## hexagonal Hf2S (dihafnium sulfide) [P6_3/mmc], ε_biax = +1.5% in the (11-20) plane
PET-MAD-S 1.6 (machine-learned potential) results
total energy per atom referenced to zero strain: 6.643 meV atom⁻¹
average in-plane normal stress (+ tensile, − compressive): 3.588 GPa

## rhombohedral InGa2AlO6 [R3], ε_biax = -1% in the (0001) plane
MACE-MPA-0+D3(BJ) (machine-learned potential) results
total energy per atom referenced to zero strain: 2.721 meV atom⁻¹
average in-plane normal stress (+ tensile, − compressive): -4.361 GPa

## HfZr2TaSe8 [C2/m], +1.2% shear strain between [001] and [010]
r2SCAN+D3(BJ) results
total energy per atom referenced to zero strain: 0.539 meV atom⁻¹
shear stress: 0.595 GPa

## rhombohedral LiSbS2 [R-3m], uniaxially strained by +1% along [11-20]
GGA-PBEsol results
total energy per atom referenced to zero strain: 0.481 meV atom⁻¹
σ_uniaxial (tensile > 0): 0.887 GPa

## monoclinic SnSi3Ge4 [Cm], ε_biax = +0.8% in the (001) plane
DFT-LDA results
total energy per atom referenced to zero strain: 1.582 meV atom⁻¹
average in-plane normal stress (+ tensile, − compressive): 1.413 GPa

## AlCl3, sheet, -1% biaxial strain in its plane
PET-MAD-S 1.6+D3(BJ) (machine-learned potential) results
total energy per atom referenced to zero strain: 1.462 meV atom⁻¹
average in-plane stress σ_2D (+ tensile, − compressive): -0.626 N/m

## orthorhombic H2Mg2SiO5 [Imm2], ε_biax = +2% in the (001) plane
MACE-MPA-0+D3(BJ) (machine-learned potential) results
total energy per atom referenced to zero strain: 4.086 meV atom⁻¹
average in-plane normal stress (+ tensile, − compressive): 2.755 GPa

## hexagonal WMoS2Te2 [P-6m2], ε_biax = -1.6% in the (0001) plane
rVV10 results
total energy per atom referenced to zero strain: 6.655 meV atom⁻¹
average in-plane normal stress (+ tensile, − compressive): -3.192 GPa

## CoPt2Ni [Pmmm], +3% biaxial strain in the (100) plane, other dimensions held
EAM (force field) results
total energy per atom referenced to zero strain: 33.27 meV atom⁻¹
average in-plane normal stress (+ tensile, − compressive): 13.22 GPa

## MoSSe, two-dimensional (2D) nanosheet, biaxially strained in plane by -3%
SCAN results
total energy per atom referenced to zero strain: 28.02 meV atom⁻¹
average in-plane stress σ_2D (+ tensile, − compressive): -5.340 N/m

## cubic SrBaRu2O6 [Fm-3m], ε_biax = -4.5% in the (001) plane
SevenNet-0 (machine-learned potential) results
total energy per atom referenced to zero strain: 35.24 meV atom⁻¹
average in-plane normal stress (+ tensile, − compressive): -11.01 GPa

## orthorhombic W3Mo2 [Fmmm], ε_biax = -2% in the (001) plane
PET-MAD-S 1.6 (machine-learned potential) results
total energy per atom referenced to zero strain: 16.78 meV atom⁻¹
average in-plane normal stress (+ tensile, − compressive): -8.635 GPa

## monoclinic TaNbVN3 [Pm], ε_biax = -1.2% in the (100) plane
MACE-MPA-0 (machine-learned potential) results
total energy per atom referenced to zero strain: 5.769 meV atom⁻¹
average in-plane normal stress (+ tensile, − compressive): -7.588 GPa

## Sn [P63/mmc], +1.6% biaxial strain in the (11-20) plane
PET-MAD-S 1.6 (machine-learned potential) results
total energy per atom referenced to zero strain: 4.170 meV atom⁻¹
average in-plane normal stress (+ tensile, − compressive): 1.134 GPa

## HfTiO4 [I-4m2], +0.5% biaxial strain in the (110) plane
CHGNet 0.3.0 (machine-learned potential) results
total energy per atom referenced to zero strain: 0.309 meV atom⁻¹
average in-plane normal stress (+ tensile, − compressive): 0.728 GPa

## β-trigermanium tetranitride [P6_3/m], +1% biaxial strain in (0001), no Poisson relaxation
GGA-PBE results
remark: doubtful
total energy per atom referenced to zero strain: 2.920 meV atom⁻¹

## orthorhombic IrMoO5 [Amm2], +1.6% biaxial strain in (001), no Poisson relaxation
PET-OMat-S (machine-learned potential) results
total energy per atom referenced to zero strain: 10.63 meV atom⁻¹
average in-plane normal stress (+ tensile, − compressive): 7.584 GPa

## cubic SrScIr4 [F-43m], ε_biax = +4.5% in the (001) plane
SevenNet-l3i5 (machine-learned potential) results
total energy per atom referenced to zero strain: 26.39 meV atom⁻¹
average in-plane normal stress (+ tensile, − compressive): 4.933 GPa

## trigonal CaZn2P2 [P-3m1], +3% biaxial strain in (10-10), no Poisson relaxation
MACE-MPA-0+D3(BJ) (machine-learned potential) results
total energy per atom referenced to zero strain: 17.45 meV atom⁻¹
average in-plane normal stress (+ tensile, − compressive): 4.628 GPa

## trigonal TiMoN2 [P-3m1], +1.5% biaxial strain in (0001), no Poisson relaxation
PET-OMat-S (machine-learned potential) results
total energy per atom referenced to zero strain: 8.357 meV atom⁻¹
average in-plane normal stress (+ tensile, − compressive): 8.615 GPa

## mu-Nb6Co7, ε_biax = +2% in the (0001) plane
PET-OMat-S (machine-learned potential) results
total energy per atom referenced to zero strain: 11.64 meV atom⁻¹
average in-plane normal stress (+ tensile, − compressive): 6.405 GPa

## orthorhombic AgNa4Cl5 [Immm], ε_biax = -4.5% in the (001) plane
GGA-PBEsol results
total energy per atom referenced to zero strain: 16.08 meV atom⁻¹
average in-plane normal stress (+ tensile, − compressive): -2.636 GPa

## delafossite LaCuO2, ε_biax = -1.5% in the (0001) plane
GGA-PBE results
total energy per atom referenced to zero strain: 4.305 meV atom⁻¹
average in-plane normal stress (+ tensile, − compressive): -2.537 GPa

## rhombohedral BiAlO3, -3% biaxial strain in (0001), no Poisson relaxation
CHGNet 0.3.0+D3(BJ) (machine-learned potential) results
total energy per atom referenced to zero strain: 23.13 meV atom⁻¹
average in-plane normal stress (+ tensile, − compressive): -13.53 GPa